Calculated properties

SevenNet-0 (machine-learned potential) gives PbTiTeO6 in P312 a V/N of 14.6 Å³ per atom. mBEEF predicts that AuAsO4 in I-4, #82 has a harmonic average of the effective mass of holes over crystal directions of 3.621 m_e.